- NpAu2Si2 in I4/mmm: OFR2 density of states within about 0.2 eV of the Fermi level 0.482 states/eV per atom, spin polarisation near the Fermi level 46.18 %, largest spin moment on one atom 3.760 μB
- Ca2PdRh3Ge2P2 in C2, no. 5: r2SCAN density of states within about 0.2 eV of the Fermi level 0.518 states/eV per atom
- nickel cobalt germanide NiCo4Ge2 in R-3m, no. 166: r2SCAN density of states within about 0.2 eV of the Fermi level 0.515 states/eV per atom, spin polarisation near the Fermi level 1.41 %, largest spin moment on one atom 1.283 μB
- Hf3ScBi2As2 in P3m1: optB88-vdW density of states within about 0.2 eV of the Fermi level 0.527 states/eV per atom
- BaSrNiVO6 in F-43m: PBEsol density of states within about 0.2 eV of the Fermi level 0.193 states/eV per atom, spin polarisation near the Fermi level 53.56 %, largest spin moment on one atom 0.723 μB
- intermetallic CoFe5 in Amm2, no. 38: HSE03 density of states within about 0.2 eV of the Fermi level 0.537 states/eV per atom, spin polarisation near the Fermi level -61.56 %, largest spin moment on one atom 2.952 μB
- intermetallic Hf4FeZn in P4/mmm, no. 123: r2SCAN density of states within about 0.2 eV of the Fermi level 0.534 states/eV per atom
- 1T-Nb2CS2: mBEEF density of states within about 0.2 eV of the Fermi level 0.292 states/eV per atom
- indium selenide In3Se4 in R-3m, no. 166, P = 1 GPa: HSE06+D3(BJ) density of states within about 0.2 eV of the Fermi level 0.146 states/eV per atom
- intermetallic Ta2Ni7 in C2/m, no. 12: PBEsol density of states within about 0.2 eV of the Fermi level 0.696 states/eV per atom
- zirconium aluminum oxide Zr3AlO in Cmcm, no. 63, +1.5% biaxial (001) strain at constant perpendicular cell length: HSE06 density of states within about 0.2 eV of the Fermi level 0.423 states/eV per atom, energy relative to the unstrained cell 7.965 meV/atom, mean in-plane stress, positive in tension 4.797 GPa
- TaSSe, sheet, +3% uniaxial strain along a shortest lattice vector, other dimensions held: r2SCAN density of states within about 0.2 eV of the Fermi level 0.820 states/eV per atom, energy relative to the unstrained cell 10.26 meV/atom, uniaxial stress, positive in tension 3.217 N/m
- intermetallic Hf3IrPdIn3 in P-6, no. 174, +1% (11-20) biaxial strain: r2SCAN density of states within about 0.2 eV of the Fermi level 0.357 states/eV per atom, mean in-plane stress, positive in tension 1.865 GPa
- LiGaSTe in P3m1, no. 156: rev-vdW-DF2 density of states within about 0.2 eV of the Fermi level 0.323 states/eV per atom
- intermetallic IrCoZn6 in Pmm2, no. 25: PBEsol density of states within about 0.2 eV of the Fermi level 0.449 states/eV per atom, shear modulus (Hill average) 53.18 GPa, Young's modulus (Hill average) 142.8 GPa, Poisson's ratio (Hill average) 0.343, longitudinal speed of sound in a polycrystal 4.640 km/s, transverse speed of sound in a polycrystal 2.270 km/s
- CoPd2PtTe6 in R-3, at 2 GPa: HSE12s (remark: doubtful) density of states within about 0.2 eV of the Fermi level 0.330 states/eV per atom
- barium iridium oxide Ba2IrO4 in I4/mmm, no. 139: PBEsol density of states within about 0.2 eV of the Fermi level 0.523 states/eV per atom
- intermetallic MgYAu2 in Amm2, no. 38: r2SCAN density of states within about 0.2 eV of the Fermi level 0.496 states/eV per atom, mean Fermi velocity 5.102 10⁵ m/s, shear modulus (Hill average) 24.00 GPa, Young's modulus (Hill average) 65.57 GPa, energy relative to the P63/mmc structure 88.46 meV/atom, Poisson's ratio (Hill average) 0.366
- niobium digermanide (NbGe2) in I4/mmm, no. 139, -0.75% (001) biaxial strain: PBEsol density of states within about 0.2 eV of the Fermi level 0.299 states/eV per atom, mean Fermi velocity 7.004 10⁵ m/s, energy relative to the unstrained cell 2.171 meV/atom, mean in-plane stress, positive in tension -2.694 GPa
- Y2N in P63mc: PBEsol density of states within about 0.2 eV of the Fermi level 1.033 states/eV per atom
- La2SiO2 in I4/mmm: HSE06 density of states within about 0.2 eV of the Fermi level 0.334 states/eV per atom, shear modulus (Hill average) 30.83 GPa, Young's modulus (Hill average) 78.85 GPa, elastic constant C11 127.9 GPa, elastic constant C12 33.26 GPa, elastic constant C13 30.74 GPa
- La2Li3AlGe4 in P-4m2, on the lattice of La2Li3AlSn4: r2SCAN density of states within about 0.2 eV of the Fermi level 0.117 states/eV per atom
- BaCo2Pb2 in I4/mmm: LDA density of states within about 0.2 eV of the Fermi level 0.785 states/eV per atom, spin polarisation near the Fermi level 5.96 %, largest spin moment on one atom 0.510 μB
- rutile TaO2 in P42/mnm, -2.4% biaxial strain in the (110) plane: TPSS density of states within about 0.2 eV of the Fermi level 0.343 states/eV per atom